[r2SCAN] ordered Cd₀.₇₅Hg₀.₂₅S (#31), (110) surface plane, thickness t = 10.8 Å: electron affinity (EA) = 4.34 eV
[PBEsol] Pd₂GeO₆, neutral O-site vacancy (next to 2 Ge and 1 Pd) in a sheet, calculated in a cell of 27 atoms (remark: doubtful): electron affinity (EA) = 6.20 eV
[PBEsol] ordered CdS₀.₂Se₀.₈ (#119), (100) surface plane, thickness t = 4.3 Å: electron affinity (EA) = 3.85 eV
[HSE06] MgBa₂H₆ (#225), (111) surface plane, thickness t = 4.6 Å: electron affinity (EA) = 0.73 eV
[r2SCAN] HfTeH2 (R3m), (11-20) surface, 10.6 Å film: electron affinity (EA) = 3.75 eV
[PBEsol+D3(BJ)] ordered In₀.₅Ga₀.₅P₀.₅Sb₀.₅ (#156), (11-20) surface plane, thickness t = 8.4 Å: electron affinity (EA) = 3.92 eV
[HSE12s] HgPdTl₂Cl₆ (#12), (010) surface plane, thickness t = 10.2 Å: electron affinity (EA) = 4.28 eV
[HSE12s] SrSeO₄ (#14), (001) surface plane, thickness t = 6.9 Å: electron affinity (EA) = 2.77 eV
[LDA] V₂O₅ (#12), 2D slab, 1 ML: electron affinity (EA) = 7.05 eV [lab value: V2O5 (Pmmn): electron affinity 6.46 eV]
[BEEF-vdW] Bi₂ZnO₄ (#12), (010) surface plane, thickness t = 5.1 Å: electron affinity (EA) = 3.35 eV
[PBEsol] TlSbO₄ (#65), (010) surface plane, thickness t = 10.8 Å: electron affinity (EA) = 7.12 eV
[HSEsol] Nb₂BaO₆ (#55), (100) surface plane, thickness t = 6.1 Å: electron affinity (EA) = 2.89 eV